DFT results

Crystal	Case	Method	Remark	A_iso(⁷⁵As) [MHz]	b(⁷⁵As) (anisotropic hf term, A∥ = a + 2b) [MHz]
cubic gallium(III) arsenide	nearest-neighbor B_Ga–Vac_Ga pair, charge -2, spin 1/2, about Cs symmetry, nucleus: As with 4 Ga at 2.45 to 2.48 Å, 3.97 Å from the atom with the most spin, mean of 2 alike	HSE	the isotropic part lacks core polarization; in a test radical the isotropic part was over 25% off the all-electron value	24.7	16.7